First-principles data

tetragonal Cu1 O4 Y2 [No. 139] by r²SCAN+U → electric field gradient (EFG) V_zz at yttrium nuclei 2.91 ×10²¹ V/m², electric field gradient asymmetry η at the yttrium nucleus 0.00, electric field gradient (EFG) V_zz at copper nuclei -4.22 ×10²¹ V/m², electric field gradient asymmetry η at the copper nucleus 0.00, Cu NQCC (absolute value) 22.4 MHz, maximum copper nuclear quadrupole resonance (NQR) frequency 11.2 MHz
trigonal Ba3 Cu2 Mg2 P4 [No. 164] by r²SCAN + SOC → valence-band spin-splitting energy 0.00 meV, α (VB spin splitting) 0.00 eV Å, SOC-induced conduction-band spin splitting 0.00 meV, coefficient α of the linear-in-k spin splitting in the conduction band 0.00 eV Å